DFT results

formula & symmetry & method & remark & highest zone-center phonon frequency [cm-1] \\
\hline
tetragonal Ba$_{4}$PbTe$_{5}$ & I4/mmm & PBEsol & without LO-TO splitting & 129 \\